Simulation summary

Within r²SCAN, Tm3Au3Bi4 (I-43d) is found to have a calculated density of 12.75 g/cm3 and an E_hull (compound itself excluded from the hull) of 62 meV per atom.

stannite Cu2CdSiTe4 (I-42m) was studied in HSE06, where its computed min. direct gap equals 1.32 eV.

Zr3Cu2Zn (Fd-3m) was studied in RPBE (remark: −3.23 eV on another face), where its RPBE-calculated adsorption energy E_ads for CO equals -3.68 eV.

Within a fit to the RPA's screening (on r²SCAN's bands), Sc2Ti2O7 (C2/m) is found to have a reciprocal screening length of 1.37 Å⁻¹.